PBEsol gives the (10-10) NiCu5 surface (P-3m1) (t_film = 4.3 Å) a DOS near EF (about ±0.2 eV) of 0.593 states/eV per atom and a maximum spin magnetic moment on a single atom of 0.000 μB.
PET-OMAD-S (machine-learned potential) gives Nb2VAu2 (I4/mmm) a lowest q = 0 optical phonon frequency ν_opt (minus sign if imaginary) of 89.77 1/cm.
rev-vdW-DF2 predicts that a film, in (110) orientation, of Ti5In4 (slab thickness of about 7 Å) has a work function of 4.47 eV.
v2-sregTM gives the (110) In2GaSb3 surface (C2/m) (t_film = 8.6 Å) (remark: doubtful) a DOS near EF (about ±0.2 eV) of 0.340 states/eV per atom.
mTASK gives Zn substituting for Al (site 2 of 4) in Al2TeSe (P3m1) (1 in 16) (remark: doubtful: the moment doesn't fit the electron count, so bands are partly filled on this k-mesh) a theoretical largest Eg near the Fermi energy of 1.753 eV and a theoretical HOMO-LUMO energy gap ΔEHL of 0.000 eV.
HSE12 gives the (10-10) surface of BaLa2Se3 (P-3m1) (3.8 Å film) a work function of 2.95 eV.
r2SCAN predicts that manganese incorporated on the vanadium sublattice in MgV2O4 (I4_1/amd) (substituted fraction x = 1/8) (remark: not the ground state) has a lattice parameter along the a axis of 5.917 Å, a cell length c of 8.529 Å, an avg. dopant–NN distance (6 neighbors) of 2.072 Å and a change in cell volume per atom of 1.079 %.
MACE-MPA-0 (machine-learned potential) predicts that lanthanum incorporated on the yttrium sublattice in YSc2Pd4In (R-3m) (substituted fraction x = 1/4) has a ΔE_sub of 0.50 eV.
HSE06 predicts that the neutral selenium vacancy (next to 3 Pt) in TaPtS2Se2 (P3m1) (24-atom simulation cell, with respect to the elemental phases) (remark: doubtful: it includes the strain energy of another functional's geometry) has an E_f of 1.73 eV.
evGW0@r²SCAN predicts that PbZrO3 (Pbam) has a theoretical largest Eg near the Fermi energy of 3.806 eV and a theoretical HOMO-LUMO energy gap ΔEHL of 3.806 eV.
rVV10 gives ZrVMoGa4 (I-4m2) a DOS near EF (about ±0.4 eV) of 0.534 states/eV per atom.
PBEsol gives neutral interstitial hydrogen in SrRh2SiAs (I4mm) (25-atom simulation cell, with respect to the elemental phases) an E_f of 0.33 eV.
HSE06 predicts that a neutral H interstitial in Fr2ZnTe2 (C2/c) (30-atom cell) (remark: doubtful) has a maximum spin magnetic moment on a single atom of 0.740 μB.
r2SCAN gives Ti4V2Co5Ir (Cm) a formation energy per atom of -0.44 eV per atom.
PBEsol gives Mg2Sn3GeO6 (Cm) an onset of the high-absorption region (α ≥ 10/μm) of 2.365 eV, a reflectivity at 589 nm of 24.45 %, a refractive index at a wavelength of 589 nm of 2.955, an optical extinction coefficient at a wavelength of 589 nm of 0.059, a refractive index at a wavelength of 193 nm of 1.642 and an optical extinction coefficient at a wavelength of 193 nm of 1.402.
PBEsol+DMFT predicts that ZrTi4Fe5 (P4/mmm) has a theoretical Eg of 0.00 eV.
HSE06 gives K2Cu4Nb2TeSe7 (Cm) (well-separated dopants) a lattice parameter along the a axis of 11.53 Å, a b of 15.62 Å, a cell length c of 10.32 Å and a minimum Te–Te separation of 5.762 Å.
r2SCAN predicts that the (100) V7Rh surface (I4/mmm) (t_film = 4.2 Å) has a DOS near EF (about ±0.2 eV) of 1.582 states/eV per atom.
r2SCAN predicts that the (001) UB12 surface (Fm-3m) (t_film = 7.4 Å) has a DOS near EF (about ±0.2 eV) of 0.536 states/eV per atom.
PET-OMat-S (machine-learned potential) gives CsCuBr3 (I4/mmm) (remark: without LO-TO splitting) an ω_max(Γ) of 294 1/cm.
revPBE0 gives BaSrCuSb (F-43m) an optical transition energy (median) of 2.001 eV.
MACE-MPA-0 (machine-learned potential) gives Mg3Zn3S5Se (P1) a cell volume per atom of 22.2 Å^3/atom.
PET-MAD-S 1.6 (machine-learned potential) gives Sr2Zn3 (Cmce) a polycrystalline shear modulus in the Voigt-Reuss-Hill approximation of 14.41 GPa, an E_Hill of 37.90 GPa, a VRH Poisson's ratio of 0.315, a longitudinal wave velocity of the polycrystalline aggregate of 3.347 km/s, an aggregate shear-wave velocity VS of 1.740 km/s and a Debye characteristic temperature from elastic data of 195.9 K.
PET-MAD-S 1.6+D3(BJ) (machine-learned potential) gives Sb4STe5 (C2/m) a lowest q = 0 optical phonon frequency ν_opt (minus sign if imaginary) of -42.08 1/cm.
rVV10 gives phosphorus incorporated on the sulfur sublattice (site 4 of 4) in Hf2SnS4Se2 (P3m1) (substituted fraction x = 1/16) a ΔE_sub of 2.53 eV.
PET-OMat-S (machine-learned potential) predicts that a neutral Cl interstitial in elpasolite Cs2NaLaCl6 (Fm-3m) (30-atom cell, from the pure elements) (remark: doubtful: the cell's symmetry or starting geometry may have kept it from a lower structure) has an E_f of 0.79 eV.
WC gives a film, in (001) orientation, of Hf2Ta3 (~9 Å slab cut parallel to the {433} planes of the cubic parent structure) a theoretical Eg of 0.00 eV.
r2SCAN gives the neutral chromium vacancy (site 2 of 2) in Cr4InAlC2 (P-6m2) (32-atom simulation cell, with respect to the elemental phases) (remark: doubtful: the cells may be in different spin or electronic states, so their differences needn't come from the stated change) an E_f of -0.80 eV.
HSE06 predicts that MgSc2Zn (P4mm) has a DOS near EF (about ±0.4 eV) of 0.642 states/eV per atom.
PBEsol predicts that wurtzite GaAs (P6_3mc) has a theoretical largest Eg near the Fermi energy of 0.431 eV and a theoretical HOMO-LUMO energy gap ΔEHL of 0.431 eV. Measurements on GaAs (cubic, F-43m) find a band gap of 1.42 eV (direct).
PET-OMat-S (machine-learned potential) predicts that Hf2CoNi3Si4 (P-4m2) has a polycrystalline shear modulus in the Voigt-Reuss-Hill approximation of 73.98 GPa, an E_Hill of 194.7 GPa, a c11 of 243.9 GPa, a c12 of 120.5 GPa, a c13 of 151.7 GPa and a c33 of 260.4 GPa.
AM05 predicts that a neutral C interstitial in Hf4Nb2Al3C3 (C2/c) (24-atom cell) has a DOS near EF (about ±0.4 eV) of 0.373 states/eV per atom.